First-principles data

According to DFT-r2SCAN, RbAl2PS6 (space group I422) has a bulk modulus of 13 GPa.
According to DFT-PBE, Cs12S5F2 (space group Cmmm) has a net moment of 0.00 μB per atom.
At the r2SCAN+rVV10 level, BeScSiO4(OH) (space group P21/c) shows a volume of 9.7 Å³ per atom.
According to DFT-r2SCAN, Zr5C4O (space group C2/m) has a bulk modulus of 225 GPa.
According to DFT-r2SCAN, U7Si2As (space group Aea2) (remark: the magnetic order is undecided) has a largest atomic moment of 2.54 μB, a magnetisation of 0.41 T, a size of the spin polarisation at Fermi level of 20 % and a lead of parallel spins over the best other order of 0.0 meV per magnetic atom.
According to DFT-r2SCAN, MgAuAl (space group Pnma) has a bulk modulus of 94 GPa.
At the r2SCAN+rVV10 level, LiMo2O4 (space group C2/m) shows a density of 6.06 g/cm³ and a cohesive energy of 5.69 eV/atom.
According to DFT-r2SCAN, MgPtF6 (space group R-3) has a volume of 12.2 Å³ per atom.
At the DFT-r2SCAN level, Mn2OSe (space group I-42d) shows a largest atomic moment of 3.81 μB, a magnetisation of 0.00 T and a lead of parallel spins over the best other order of -232.5 meV per magnetic atom.
At the r2SCANh level, Rb2Sr2W2O9 (space group P-3m1) shows a calculated band gap of 3.61 eV.
At the r2SCAN+U level, BaSrNiPoO6 (space group F-43m) shows a volume of 13.7 Å³ per atom.
According to DFT-HSE06, KSbS2 (space group C2/c) has a volume of 30.4 Å³ per atom.
At the r2SCAN+rVV10 level, NaOsTeO6 (space group P2/c) shows an energy of formation of -1.29 eV per atom.
According to DFT-r2SCAN, Cr2MnB3 (space group Cmcm) has a density of 6.36 g/cm³, an energy above competing phases of 19 meV/atom, a cohesive energy of 5.22 eV/atom and a states at Fermi level of 0.51 per eV per atom.
According to r2SCAN+rVV10, Na4LiTe3 (space group I4/mcm) has a net moment of 0.00 μB per atom.
According to DFT-r2SCAN, ScPt2Ga (space group P63/mmc) has a volume of 17.1 Å³ per atom.